DFT results

monoclinic Al4Te2SeS [Cm]; DFT (PBEsol); D_calc 4.131 g cm⁻³; mean NN distance 2.521 Å; unit-cell edge length a 11.03 Å; b-axis lattice constant 6.212 Å; c lattice constant 7.772 Å; angle between the a and c axes of the conventional cell 134.3 °